DFT-LDA predicts that a bilayer of BiTeI (I-Bi-Te from the bottom) on BiTeI (Te-Bi-I from the bottom) sliding from AbC AbC to AbC BcA stacking (sites lettered from the bottom, anions in capitals) (remark: not checked against measurements) has a lattice constant a (taken from the isolated layer and kept fixed) of 4.281 Å, an Eb for sliding from AbC AbC stacking of 22.10 meV per unit cell, a sliding barrier normalized by interface area, out of AbC AbC stacking of 1.392 meV Å⁻², a sliding barrier out of AbC BcA stacking of 15.38 meV per unit cell and an ideal interlayer shear strength for sliding from AbC AbC stacking of 277 MPa.